| formula | space group | case | theory | result |
|---|---|---|---|---|
| BaYMnS4 | P2_1/m | - | PBEsol+DMFT | maximum PM-phase persistent d-shell moment 3.722 μ_B; maximum instantaneous local moment of a d shell 3.868 μ_B |
| γ′-trinickel aluminide | - | - | PBEsol+DMFT | maximum PM-phase persistent d-shell moment 0.148 μ_B; maximum instantaneous local moment of a d shell 0.999 μ_B |
| TaCrAlC | - | (10-10) thin film, with a thickness of about 8 Å, orientation given in the ordered crystal's own axes | PBEsol+DMFT | maximum PM-phase persistent d-shell moment 2.321 μ_B; maximum instantaneous local moment of a d shell 2.929 μ_B |
| CoPt4Ni | P4/mmm | - | PBEsol+DMFT | maximum PM-phase persistent d-shell moment 1.314 μ_B; maximum instantaneous local moment of a d shell 1.795 μ_B; mass enhancement factor 2.078 |